Simulation summary

Si(001)-(2×1), bare except at the reaction site, reaction SiH3* → SiH2* + H* (decomposition of an adsorbed fragment; the group's H moves to a surface Si atom that is three or more bonds from its site, and its Si atom bonds to a surface Si atom that is two bonds from its site) at the two atoms of one dimer (Si-SiH3 and Si-H), periodic surface cell, 2.36 nm²
functional: RPBE//r2SCAN+rVV10
remark: not checked against measurements; a bare dimer is flat rather than buckled in some state
net energy change on reaction, ΔE: -0.26 eV
reaction energy to the product, at the best site found: -0.67 eV

the reaction SiCl3* → SiCl2* + Cl* on Si-terminated NbSi2(10-12)
functional: r2SCAN+rVV10//rev-vdW-DF2
remark: not checked against measurements
reaction energy E_rxn, non-interacting separate adsorbates: -0.50 eV

hfac loss from SiOC(CF₃)(CHC(CF₃)(O))* to give Si* and hfac* on Ru(0001), hfac: hexafluoroacetylacetonate
functional: r2SCAN+rVV10//rev-vdW-DF2
remark: not checked against measurements
reaction energy E_rxn, non-interacting separate adsorbates: -0.05 eV

Mo(NH)Cl₂* rearrangement to Mo(HCl)NCl* over Mo/N-terminated β-Mo₂N(001)
functional: optB88-vdW//rev-vdW-DF2
remark: this method puts whole depositions too far uphill
reaction energy E_rxn, non-interacting separate adsorbates: 1.82 eV

Si₀.₅Ge₀.₅(100)(2×1) with one F per dimer atom, etch step (*Ge)(*Si)SiF2 + H(g) → (*Si)SiHF2 + *Ge• (H• breaking the Si-Ge back bond, from the Si side; once the site has reacted with 1 F2), initial bonded neighbors of one Si at the site: F 1.59 Å, F 1.59 Å, Si 2.34 Å, Ge 2.38 Å, 1.22 nm² slab cell
functional: rev-vdW-DF2//r2SCAN+rVV10
remark: not checked against measurements; its electronic state is in doubt; one random arrangement of the alloy
E(product) − E(separated reactants): -1.57 eV

COH* → OH* + C* step on the tetragonal WSi₂(112) surface with Si termination
functional: rev-vdW-DF2
remark: not checked against measurements; the surface itself rearranges
reaction energy E_rxn, non-interacting separate adsorbates: -1.12 eV

reaction Ir(CH2CHCHCH2)(Cp)* → Ir(CH2CHCHCH2)* + (Cp)* on Ir(111)
functional: rev-vdW-DF2
remark: this method puts whole depositions too far uphill
reaction energy E_rxn, non-interacting separate adsorbates: -2.98 eV

a-TiO₂ (4.1 OH/nm²), reaction O-H* + Ru(PhEt)(Et-chd) → O-Ru(PhEt)(Et-chd·H)* (Ru(PhEt)(Et-chd) = (1-ethyl-1,4-cyclohexadiene)(ethylbenzene)ruthenium), simulation cell cross-section 1.46 nm²
functional: r2SCAN+rVV10
remark: not checked against measurements; one patch of a glass that a learned potential made
ΔEr for forming the adsorbed products from the non-interacting reactants, with the surface annealed: -1.58 eV

the reaction CNH2* → NH2* + C* on Al/Ni-terminated NiAl(110)
functional: optB88-vdW//rev-vdW-DF2
remark: not checked against measurements
reaction energy E_rxn, non-interacting separate adsorbates: -0.43 eV

bare W(110), reaction Ta(NMe2)5 → Ta(NMe2)4* + NMe2* (Ta(NMe2)5 = pentakis(dimethylamido)tantalum), 1.13 nm² cell
functional: r2SCAN+rVV10
remark: not checked against measurements
ΔEr for forming the adsorbed products from the non-interacting reactants, with the surface annealed: -4.32 eV

carbon-depositing step CHC* → CH* + C* on aluminum-terminated RuAl(100)
functional: r2SCAN+rVV10//rev-vdW-DF2
remark: not checked against measurements
reaction energy E_rxn, non-interacting separate adsorbates: 0.99 eV

the reaction Al(iPr-amd)(CH3)* → Al(CH3)* + iPr-amd* on Al/Co-terminated CoAl(110), iPr-amd: N,N'-diisopropylacetamidinate
functional: rev-vdW-DF2
remark: this method puts whole depositions too far uphill
reaction energy E_rxn, non-interacting separate adsorbates: -0.13 eV

Rh(CH₃)(PF₃)₂* fragmentation step giving Rh(PF₃)₂* + CH₃* on an Rh(211) slab
functional: RPBE//rev-vdW-DF2
remark: this method puts whole depositions too far uphill
reaction energy E_rxn, non-interacting separate adsorbates: -1.03 eV

Au(111) with 0.9 Cl per nm² on its terrace, etch step *AuCl + *Cl → AuCl2(g) (the Au is an adatom, and takes Cl from the terrace), 1.16 nm² cell
functional: rev-vdW-DF2//r2SCAN+rVV10
remark: not checked against measurements; its electronic state is in doubt; the open-shell product is less sure
reaction energy including product desorption: 1.95 eV
ΔE_des of the gaseous product: 2.47 eV

a-InGaZnO₄, reaction Zn-O + HF → Zn-F + H-O of one molecule with one Zn-O bond, at one 1.97 Å bond picked as typical, with the attacked Zn bonded to 5 O, and the leaving O to 1 Ga, 1 Zn and 1 In at angles of 99° and 126° to the bond
functional: rev-vdW-DF2 on r2SCAN+rVV10 geometries
remark: the same calculation in r2SCAN+rVV10 missed its lab check on reaction energies; a learned potential made the glass; other bonds change too; the search is unsure in glasses with a metal; the molecule falls apart with no barrier; the attacked bond doesn't fully break; includes a lasting rearrangement of the glass
energy of the product minus that of the free molecule plus the empty glass: 0.06 eV

Ti(NH)Br₃* → TiBr₃* + NH* on N/Ti-terminated TiN(100)
functional: optB88-vdW//rev-vdW-DF2
remark: this method puts whole depositions too far uphill
reaction energy E_rxn, non-interacting separate adsorbates: 1.94 eV